RPBE//r2SCAN+rVV10 gives the etch step *MoI2 + *I → MoI3(g) (the Mo is an adatom, and takes I from the terrace) on Mo(110) with its terrace covered by 3.6 I per nm² (1.12 nm² surface cell) (remark: not checked against measurements; the open-shell product is less sure) a desorption energy of the gaseous product of 4.26 eV. r2SCAN+rVV10 gives the reaction toluidine → C7H8N* + H* (by N-H scission, with the H going to the surface's N; toluidine = p-toluidine) on pristine TiN(100) (1.16 nm² supercell) a H-N distance at the transition state (a bond that the reaction forms) of 1.25 Å, a N-H distance at the transition state (a bond that the reaction breaks) of 1.39 Å and a lower bound on the transition state's imaginary frequency of 1216 cm-1. transition-state theory on ωB97M-V//r2SCAN+rVV10 with a CCSD(T) cluster correction predicts that the reaction N-H* + SiMe3(NHSiMe3) → N-SiMe3* + SiMe3(NH2) (first ligand exchange) on β-Si$_{3}$N$_{4}$(0001) surface with 6.0 NH$_{2}$/nm² and 6.0 NH/nm² (1.50 nm² surface cell) (remark: r2SCAN+rVV10 missed its lab check on barriers) has a log10 of the rate constant of crossing the barrier in s⁻¹ (from the adsorbed state, 100 °C) of -17.6, a log10 of the rate constant of crossing the barrier in s⁻¹ (from the adsorbed state, 200 °C) of -11.5, a log10 of the rate constant of crossing the barrier in s⁻¹ (from the adsorbed state, 300 °C) of -7.5 and a log10 of the rate constant of crossing the barrier in s⁻¹ (from the adsorbed state, 400 °C) of -4.7. HSE06 predicts that Bi2Te3-type In2Te3 [R-3m] (r2SCAN structure) (remark: without dispersion, so weakly bound layers or chains may lie too far apart) has a mean Fermi velocity of 5.23 ×10⁵ m/s. harmonic transition-state theory on optB88-vdW//rev-vdW-DF2 gives the reaction Al(CH$_{3}$)$_{3}$Cl* + TaCl$_{4}$* → Al(CH$_{3}$)$_{2}$Cl* + Ta(CH$_{3}$)Cl$_{4}$* on the Al-terminated Al$_{3}$Ta(110) surface (remark: the same calculation in rev-vdW-DF2 missed its lab check on barriers; the program warned about an electronic state) a log10 of the forward rate constant in s⁻¹ (200 °C, per site at unit coverages) of -2.5, a log10 of the forward rate constant in s⁻¹ (300 °C, per site at unit coverages) of 0.0 and a log10 of the forward rate constant in s⁻¹ (400 °C, per site at unit coverages) of 1.8. transition-state theory on HSE06-D3(BJ)//r2SCAN+rVV10 with a ωB97M-V cluster correction gives the reaction AsH3(g) + Cl* → AsH2* + HCl(g) (exchange with a surface group; the two bonds swap partners) at a surface Ge atom next to Si on Cl-covered Si(001)-2×1 (2.36 nm² cell) (remark: not checked against measurements) a log10 of the rate of crossing the barrier in s⁻¹ (from the gas at 1 Torr, per free site, 400 °C) of -3.6, a log10 of the rate of crossing the barrier in s⁻¹ (from the gas at 1 Torr, per free site, 600 °C) of -2.1, a log10 of the rate of crossing the barrier in s⁻¹ (from the gas at 1 Torr, per free site, 800 °C) of -1.1 and a log10 of the rate of crossing the barrier in s⁻¹ (from the gas at 1 Torr, per free site, 1000 °C) of -0.4. ωB97X-D3(BJ) gives gaseous ReCl2 (name: rhenium dichloride) a harmonic wavenumber (mode 1 of 4 in ascending order) of 58 cm-1, a harmonic wavenumber (mode 2 of 4 in ascending order) of 60 cm-1, a harmonic wavenumber (mode 3 of 4 in ascending order) of 377 cm-1 and a harmonic wavenumber (mode 4 of 4 in ascending order) of 394 cm-1. r2SCAN with HSE06 band edges gives a silicon dopant on a gallium site in GaN (growth conditions chosen to minimise the dopant's formation energy, chemical potentials of -1.24 eV (Si) and 0 eV (Ga) referenced to the elements) (remark: not checked against measurements) a formation energy with Fermi level at valence band top (charge +1) of -2.11 eV and a formation energy with Fermi level in mid gap of -0.50 eV. PBE0-D3(BJ)//ωB97X-D3(BJ) predicts that gaseous W(NtBu)2(NMe2) (name: bis(tert-butylimido)(dimethylamido)tungsten) (remark: not checked against measurements) has a vertical ionization energy of 7.04 eV, an adiabatic ionization energy of 6.43 eV, a vertical electron affinity of 0.88 eV, an adiabatic electron affinity of 1.09 eV and an anion vertical detachment energy of 1.12 eV. harmonic transition-state theory on RPBE//rev-vdW-DF2 gives the reaction Pt(acac)2* → Pt(CH3C(O)CHC(CH2)O)(acac)* + H* on Si-terminated PtSi(011) (axes b < a < c) (acac: acetylacetonate) a log10 of the forward rate constant in s⁻¹ (200 °C) of -4.7, a log10 of the forward rate constant in s⁻¹ (300 °C) of -2.0, a log10 of the forward rate constant in s⁻¹ (400 °C) of -0.1, a log10 of the backward rate constant in s⁻¹ (300 °C, per site at unit coverages) of -22.0 and a log10 of the reaction probability per collision from the gas (300 °C) of -16.6. HSE06 on r2SCAN geometries predicts that an O atom (bonded to 1 In and 2 Zn; to 1 In and 3 Zn without the defect; 3.71 Å from the defect) at interstitial H (charge -1; as a hydroxyl; nearest metals Ga at 2.5 Å, In at 2.5 Å, In at 2.6 Å, In at 2.7 Å and Zn at 2.8 Å) in amorphous In-Ga-Zn oxide (In:Ga:Zn = 1:1:4) (remark: such values missed their lab check; a learned potential made the glass; it may ionize in a larger cell; metals trap two of the electrons, and in HSE06 such forms are almost never as stable as charge +1; includes a lasting rearrangement of the glass) has a quadrupole coupling C_Q of ¹⁷O of 3.17 MHz. r2SCAN on HSE06 geometries gives Fe on Zn's site in wurtzite ZnO [P63mc] (charge +1, spin 5/2, about C3v symmetry, nucleus: O with 1 Fe at 1.90 Å and 3 Zn at 2.03 Å, 1.9 Å from the atom with the most spin, mean of 4 alike) a quadrupole coupling eQVzz/h of ¹⁷O of -0.17 MHz and a net spin on the atom (in its Voronoi cell) of 0.193 electrons. LDA predicts that polar orthorhombic (Pca21) ZrO$_{2}$ with Al on 6.25% of the cation sites and compensating vacancies on 1.56% of the O sites (Zr$_{30}$Al$_{2}$O$_{63}$ SQS (one configuration), (111) film, in-plane strain +2% biaxial, single domain, long axis labelled 1, polarization axis labelled 3 with its sense taken from the fluorite parent) (remark: not checked against measurements) has an elastic constant C44 of 65 GPa, an elastic constant C55 of 29 GPa and an elastic constant C66 of 82 GPa. LAK gives orthorhombic NbCoSi [Pnma, #62] (after r2SCAN structural relaxation, unit cell with b < a < c) a ballistic conductance per area (across the (001) plane) of 0.166 ×10¹⁵ S/m², a ballistic conductance per area (across the (100) plane) of 0.137 ×10¹⁵ S/m², a ballistic conductance per area (across the (010) plane) of 0.202 ×10¹⁵ S/m², a ballistic conductance per area (across the (110) plane) of 0.182 ×10¹⁵ S/m², a ballistic conductance per area (across the (101) plane) of 0.155 ×10¹⁵ S/m² and a ballistic conductance per area (across the (011) plane) of 0.198 ×10¹⁵ S/m². B3LYP-D4/C-PCM with 12 explicit outer waters predicts that the uncharged aqueous species [Sb(C$_{6}$H$_{6}$O$_{7}$)(OH)(H$_{2}$O)] (square pyramidal, singlet, ligand bound by 1 alcohol O and 2 carboxyl O, protonated at carboxyl O ×2; ligand, in any protonation state: citrate) has a mean bond length from Sb to the ligand's alcohol O of 2.029 Å, a mean bond length from Sb to the ligand's carboxyl O of 2.500 Å, a mean bond length from Sb to hydroxide of 2.038 Å, a mean bond length from Sb to water of 2.466 Å, a number of hydrogen bonds donated to the outer waters of 3 and a number of hydrogen bonds accepted from the outer waters of 8. r2SCAN + Boltzmann transport predicts that Si-terminated fluorite NiSi2(111) under a thin melt-quenched TaN layer (layer of 44 atoms per nm², mean of 2 samples, cut with its top layer 0.78 Å above the next (Ni) layer, 151 Å² surface cell) (remark: this method missed its lab check on pure metals; a learned potential made the layer) has a diffuseness 1 - p of electron scattering (share of drift momentum lost, 0 if specular) of 0.792 and an added resistivity times thickness per surface of a thick film of 24.03 μΩ cm nm. optB88-vdW//rev-vdW-DF2 gives NH$_{2}$/CoSi$_{2}$(110), Co/Si-terminated surface (surface cell area 1.21 nm²) (remark: not checked against measurements) a mean formation energy per adsorbate (13.2 per nm², against NH3(g) and H2(g)) of -0.29 eV. r2SCAN + a Boltzmann size-effect model predicts that orthorhombic Ru$_{2}$Si [Pnma, #62] (J ∥ [1-10] on (110), single crystal, Fuchs-Sondheimer-type diffuse surfaces with p = 0) (remark: not checked against measurements; its bulk resistivity comes from a calculation that missed its lab check) has a square-wire resistivity at 295 K (5 nm wide) of 68.8 μΩ cm, a square-wire resistivity at 295 K (10 nm wide) of 57.2 μΩ cm and a square-wire resistivity at 295 K (20 nm wide) of 51.4 μΩ cm. HSE06 predicts that an O vacancy near the interface between amorphous Al$_{2}$O$_{3}$ and bixbyite In$_{2}$O$_{3}$(001), Al$_{2}$O$_{3}$ on top (0.0 Å into the bixbyite In2O3 from interface 1, at a site bonded to 1 Al + 2 In) (remark: one site in one model; one charge is only metastable; not converged with the cell's size; this method missed its lab check) has a transition level above valence band of bixbyite In2O3 (+2/+1) of 2.65 eV, a transition level below conduction band of bixbyite In2O3 (+2/+1) of -0.05 eV, a transition level above valence band of amorphous Al2O3 (+2/+1) of 2.82 eV and a transition level below conduction band of amorphous Al2O3 (+2/+1) of 2.61 eV. LAK ΔSCF on r2SCAN geometries gives a Zn atom (neighbours O at 1.87, 1.89 and 1.99 Å; nearest metal Zn at 2.66 Å; 2.62 Å from the defect) at an O vacancy (charge +2; the missing O was bonded to 2 In and 2 Zn; nearest metals In at 2.5 Å, Zn at 2.6 Å, Zn at 2.6 Å, Zn at 2.6 Å and In at 2.7 Å) in amorphous phase of In-Ga-Zn-O with 5:1:6 cation stoichiometry (remark: not checked against measurements; a learned potential made the glass; without the cell's charged background, about 0.2 eV higher per unit of positive charge) a core-level Zn 2p binding-energy shift (relative to its element's mean in the defect-free film) of 0.91 eV. LAK with a full core hole on r2SCAN geometries gives an O atom (neighbours Ga at 1.89 Å (which has 4 O), Zn at 2.00 Å (4 O), Zn at 2.12 Å (4 O), Zn at 2.13 Å (4 O); 2.41 Å from the defect) at an O vacancy (charge 0; the missing O was bonded to 1 In and 3 Zn; nearest metals In at 1.5 Å, Zn at 2.0 Å, Zn at 2.1 Å, Zn at 2.2 Å and Ga at 3.9 Å) in amorphous InGaZnO4 (1 eV broadening, energy scale calibrated to ZnO's measured peak) (remark: such values missed their lab check; a learned potential made the glass) an onset of the O K-edge absorption (where the cross-section reaches 0.25 Mb) of 532.17 eV, a centroid of the O K-edge absorption (over 528 to 548 eV) of 538.33 eV, a peak energy of the O K-edge absorption (1st of 2 peaks) of 534.7 eV and a peak energy of the O K-edge absorption (2nd of 2 peaks) of 545.0 eV. r2SCAN+rVV10 predicts that polar orthorhombic (Pca21) ZrO2 with Gd on 6.25% of the cation sites and compensating vacancies on 1.56% of the O sites ((001) film at +1% biaxial strain, one quasi-random Zr30Gd2O63 cell, uniform polarization reversal with oxygen crossing the cation planes, through Pbcm) (remark: this method missed its lab check; real films switch at far lower fields) has an intrinsic coercive field from the path's steepest slope (forward) of 15.3 MV/cm and an intrinsic coercive field from the path's steepest slope (backward) of 13.9 MV/cm. LC-ωPBE-D3(BJ)/SMD//B3LYP-D4 with no outer waters gives the aqueous conversion of [Ta(H3SiO4)2(OH)3(H2O)] (distorted octahedral, singlet, ligand bound by 2 O, protonated at O ×6) to [TaO(H3SiO4)2(OH)(H2O)2] (octahedral, singlet, ligand bound by 2 O, protonated at O ×6) (balanced by liquid water; ligand, in any protonation state: silicate) (remark: not checked against measurements) a standard Gibbs energy change at 25 °C of 14.6 kJ/mol. HSE06 predicts that copper in an interstitial position in quartz-type GeO$_{2}$ (using elemental reference phases for the atomic chemical potentials) (remark: a lower state may be missing; not checked against measurements) has a formation energy with Fermi level in mid gap of 0.40 eV, a most stable charge with Fermi level in mid gap of 1 e, a formation energy with Fermi level at valence band top (charge +2) of -4.64 eV, a formation energy with Fermi level at valence band top (charge +1) of -2.52 eV and a formation energy with Fermi level at valence band top (charge 0) of 3.09 eV.